First-principles data

According to r2SCAN, a Sb atom occupying a Ge lattice site (6-fold site) in ordered Ge1.5Si1.5N4 [Imm2] (1 in 6) (remark: doubtful: two programs disagree under PBEsol) has a ΔE_sub of 4.00 eV.